PBE run on HgTe4Zn3 [Cm, #8] finished: atomic volume = 32.3 Å³ per atom
PBEsol run on Cu3Ni2 [C2/m, #12], -3% uniaxial strain along [100] finished: atomic volume = 10.8 Å³ per atom